Compound, Space group, System, Functional, Remark, Result, measured
Na3Ba3PBi2(10-10) slab, P-62m, 21.7 Å thick film, HISS, -, theoretical band gap 0.90 eV, -
MnP-type WP, Pnma, "Ag on the W site (Ag(W)), sublattice concentration 1/16", r2SCAN, -, lattice constant a 5.761 Å; lattice constant b 3.290 Å; lattice constant c 6.219 Å; mean distance from the doped site to its 6 nearest neighbours 2.563 Å; change in volume per atom 1.339 %, -
ZnNiLa2O6(11-20) slab, R-3, 5.5 Å thick film, HSE06, -, theoretical band gap 1.57 eV, -
Sr2MgZn, R3m, "(11-20) surface, 7.1 Å film", WC, doubtful: it includes the strain energy of another functional's geometry, surface energy 0.68 J/m², -
Sn4In3AgBa2, C222, "Al on the Sn site (Al(Sn)) (site 1 of 3), sublattice concentration 1/12", HSE06, doubtful, substitution energy 0.04 eV, -
Pt4HfSe9Te, P3m1, -, r2SCAN, -, density of states within about 0.4 eV of the Fermi level 0.205 states/eV per atom, -
NiPd7, Fm-3m, "neutral H interstitial defect (H(i)), Ni-rich case, periodic cell with 32 atoms", PBEsol, -, formation energy -0.25 eV, -
MoTa7, -, "film with its surfaces parallel to the (100) planes, film thickness ~9 Å, {110}-oriented with respect to the parent cubic axes, W in place of the outermost Mo", r2SCAN, -, density of states within about 0.2 eV of the Fermi level 1.116 states/eV per atom, -
In5NP4, R3m, -, PET-MAD-S 1.6+D3(BJ) (machine-learned potential), -, lowest optical phonon at the zone centre (negative if imaginary) 38.41 cm⁻¹, -
LaAuO3, P21/m, "Co substituting for Au, 1 in 6", r2SCAN+rVV10, doubtful: it includes the strain energy of another functional's geometry, substitution energy -1.77 eV, -
ScSb, P63/mmc, "neutral Sb interstitial, 32-atom cell, Sb-rich", PET-OMat-S (machine-learned potential), -, formation energy 2.22 eV, -
Ti2La2O7(1 1 0) slab, C2/m, 17.3 Å thick film, HSE06, -, theoretical smallest direct gap 5.477 eV, "bulk Ti2La2O7 (monoclinic perovskite, P21): band gap 3.8 eV"
InAuPd2Sc4, R-3m, -, PBEsol, -, theoretical band gap 0.00 eV, -
ordered Cd0.25Zn0.75S0.5Te0.5, P3m1, "neutral S-site vacancy (V(S)) (next to 3 Cd and 1 Zn), 32 atoms/cell", r2SCAN, -, mean outward shift of the defect site's first shell of neighbours -0.340 Å; largest shift of a host atom 0.387 Å, -
AgAu5, P-6m2, "Ga on the Au site (Ga(Au)) (site 3 of 3), x_Ga = 2.22%", r2SCAN, -, density of states within about 0.4 eV of the Fermi level 0.274 states/eV per atom, -
AlIr2Ta2Sb, I-42d, -, HSE06, -, theoretical smallest direct gap 1.245 eV; hole mass (harmonic mean over directions) 0.566 m_e, -
Pt2Ca5(0 0 1) slab, C2/c, 3.7 Å thick film, HSE06, doubtful: it includes the strain energy of another functional's geometry, surface energy 0.66 J/m², -
Nb5WC2N4, P3m1, "P substituting for N (site 4 of 4), 1 in 16", optB88-vdW, -, density of states within about 0.4 eV of the Fermi level 0.310 states/eV per atom, -
SnI2O6F2, P21, "2D sheet, number of layers: 2", HSE06+D3, -, cleavage energy 0.34 J/m², -
Yb3Pd4, R-3, "neutral Pd vacancy (site 1 of 3), 28-atom cell, Pd-rich", PET-OMat-S (machine-learned potential), -, formation energy 1.64 eV, -
MgHgZn2S4, R3m, "(11-20) surface, 3.9 Å film", PBEsol, -, ionization energy 6.17 eV, -
ordered In0.75Ga0.25Te0.5Se0.5, R3m, "neutral Te-site vacancy (V(Te)) (site 1 of 2), pure-element reservoirs, 32-atom supercell", MACE-MPA-0+D3(BJ) (machine-learned potential), -, formation energy 1.59 eV, -
PdSe2, Pa-3, "Sn on the Pd site (Sn(Pd)), sublattice concentration 1/8", r2SCAN, -, lattice constant a 6.322 Å; mean distance from the doped site to its 6 nearest neighbours 2.857 Å; change in volume per atom 4.170 %, -
GaSe, P-6m2, "Rh on the Ga site (Rh(Ga)) (site 1 of 2), sublattice concentration 1/16", r2SCAN+D3(BJ)-ATM, doubtful, net spin moment of the cell 0.222 μB; largest spin moment on one atom 0.150 μB, -